DFT results

According to r2SCAN meta-GGA, the (110) surface plane of LiCdZnInTe4 (space group I-4, no. 82) has a surface energy σ of 0.31 J/m2. According to r2SCAN+rVV10, the (10-11) surface plane of PbSnTe2 (space group R-3m, no. 166) has a surface energy σ of 0.40 J/m2. According to r2SCAN meta-GGA, the (100) surface of BeB2C2 (space group Pnnm) has a surface energy σ of 0.14 J/m2. According to r2SCAN meta-GGA, the (0001) surface plane of Mn3CoGe2 (space group P-6m2, no. 187) has a surface energy σ of 1.14 J/m2. At the r2SCAN meta-GGA level, the (311) surface plane of Sc2PtAl (space group Fm-3m, no. 225) shows a surface energy σ of 1.31 J/m2. At the r2SCAN meta-GGA level, the (331) surface of Co6NiPt (space group Fm-3m) shows a surface energy σ of 2.40 J/m2. At the r2SCAN meta-GGA level, the (10-11) surface plane of ReB2-type MnB2 (space group P6_3/mmc, no. 194) shows a surface energy σ of 2.82 J/m2. According to r2SCAN meta-GGA, the (100) surface of Tl2RaGeTe4 (space group P-421c) has a surface energy σ of 0.20 J/m2. According to r2SCAN meta-GGA, the (001) surface plane of tetragonal BaC2 has a surface energy σ of 0.38 J/m2. According to r2SCAN meta-GGA, the (311) surface of FeBeSi2 (space group Fm-3m) (no spin) (remark: perhaps lowered by a distortion) has a surface energy σ of 0.20 J/m2. According to r2SCAN meta-GGA, the (01-13) surface plane of CaMg3Zn2P4 (space group P-3m1, no. 164) has a surface energy σ of 0.76 J/m2. At the r2SCAN meta-GGA level, the (0001) surface plane of ZrNb3Mn6Si2 (space group P3m1, no. 156) shows a surface energy σ of 2.12 J/m2.